Within Boltzmann equation in r²SCAN, Mg<sub>2</sub>NbBO<sub>6</sub> (Pnma) (temperature: 300, grain: 20) is found to have an isotropic average of the lattice thermal conductivity tensor at room temperature (Boltzmann transport, r2SCAN meta-GGA) of 7.83 W/m·K, a minimum over directions of the lattice thermal conductivity κ<sub>l</sub> at room temperature from r2SCAN Boltzmann transport of 7.15 W/m·K, a max-to-min anisotropy ratio of the phonon thermal conductivity at room temperature from r²SCAN BTE calculations of 1.23, a r2SCAN BTE mode-averaged phonon linewidth normalized by frequency at room temperature of 1.3 %, a proportion of κ<sub>L</sub> due to wave-like phonon tunnelling at room temperature (Boltzmann equation, r2SCAN) of 7 % and a phonon thermal conductivity for 20 nm grains at room temperature calculated with r2SCAN of 3.3 W/m·K.
Li5SbS4 (Cmc21) was studied in HSE06 hybrid DFT, where its cell volume per atom equals 18 A^3/atom.
SrZn<sub>2</sub>As<sub>2</sub> (P-3m1) was studied in r2SCAN meta-GGA, where its heat of formation equals -0.8 eV per atom.
Y<sub>6</sub>WO<sub>12</sub> (R-3) was studied in HSE06 hybrid DFT, where its computed electronic band gap equals 4.7 eV.